Computed values

Cu2O4Sr (space group I41/a), (101) surface plane, half a plane of Cu termination above Sr, from the bulk band edges by DFT-r2SCAN → electron affinity 3.42 eV
RuSSe (space group P213), (111) surface plane, 3 S termination above Se, from the bulk band edges by DFT-r2SCAN → electron affinity 5.59 eV
RuSi2 (space group Cmce), (001) surface, ending in Ru over 2 Si, from the bulk band edges by DFT-r2SCAN → electron affinity 3.84 eV
FKO6Te3 (space group R-3), (01-12) surface plane, Te termination above O, from the bulk band edges by DFT-r2SCAN → electron affinity 3.01 eV
S4SnSr3 (space group I4/mmm), (100) surface plane, S4SnSr3 termination above S4SnSr3, from the bulk band edges by r2SCAN+rVV10 → electron affinity 2.45 eV
AgAl2CuTe4 (space group I-4), (101) surface plane, Te termination above Al, from the bulk band edges by r2SCAN+rVV10 → electron affinity 3.62 eV
BaCuO6Se2 (space group C2/c), (201) surface plane, half a plane of Ba termination above SeO, from the bulk band edges by DFT-HSE06 → electron affinity 2.46 eV
AsBBaF10 (space group Pnma), (001) surface plane, half a plane of F termination above 2 F, As, half a plane of F and 2 F, from the bulk band edges by DFT-HSE06 → electron affinity 3.08 eV
orthorhombic B12C2Mg, (010) surface plane, half a plane of Mg termination above BC, from the bulk band edges by DFT-r2SCAN → electron affinity 2.82 eV
BaF12Sb2 (space group P-1), (001) surface plane, F termination above F and F, from the bulk band edges by r2SCAN+rVV10 → electron affinity 5.41 eV
AgAuCl4 (space group C2/c), (001) surface plane, half a plane of Ag termination above Cl, from the bulk band edges by r2SCAN+rVV10 → electron affinity 6.17 eV
C2H4CuN8O2 (space group P-1), (100) surface plane, H termination above 2 N, from the bulk band edges by r2SCAN+rVV10 → electron affinity 5.52 eV
α-MnSe (space group Fm-3m), (210) surface plane, MnSe termination above MnSe, from the bulk band edges by DFT-HSE06 → electron affinity 2.78 eV
ZnBeSe2 (space group Pmc21), (100) surface, ending in ZnSe over BeSe, from the bulk band edges by DFT-HSE06 → electron affinity 2.55 eV
AlMnNd3S7 (space group P63), (11-20) surface plane, Nd termination above NdS2, from the bulk band edges by DFT-HSE06 (remark: 4f levels left out) → electron affinity 1.69 eV
Mg2Sb2Zn (space group P3m1), (01-11) surface plane, Sb termination above Zn, from the bulk band edges by DFT-r2SCAN → electron affinity 4.98 eV